Calculated properties

crystal; space group; system; theory; remark; result
cubic GaP; -; Ta incorporated on the Ga sublattice (TaGa), neutral charge state, spin moment 2 μB, defect density 1×10²⁰ cm⁻³; HSE06 (partly with r2SCAN force constants) + T-matrix and Boltzmann transport; "the same calculation in r2SCAN missed its lab check; leaves out scattering by the defect's spin or reorientation; from a small supercell, whose images affect the defect strongly"; "mean phonon-defect scattering rate from the mass change alone (0.5 THz) 0.024 ns⁻¹; mean phonon-defect scattering rate from the mass change alone (1 THz) 0.54 ns⁻¹; mean phonon-defect scattering rate from the mass change alone (1.5 THz) 5.6 ns⁻¹; mean phonon-defect scattering rate from the mass change alone (2 THz) 79 ns⁻¹; mean phonon-defect scattering rate from the mass change alone (3 THz) 42 ns⁻¹"
wurtzite ZnO; P6_3mc; Be incorporated on the Zn sublattice (BeZn), charge q = 0, n_def = 1×10²⁰ cm⁻³; PBEsol (partly with r2SCAN force constants) + T-matrix and Boltzmann transport; the same calculation in r2SCAN missed its lab check; "mean phonon-defect scattering rate from the mass change alone (1.5 THz) 0.58 ns⁻¹; mean phonon-defect scattering rate from the mass change alone (2 THz) 1.7 ns⁻¹; mean phonon-defect scattering rate from the mass change alone (3 THz) 13 ns⁻¹; mean phonon-defect scattering rate from the mass change alone (4 THz) 35 ns⁻¹"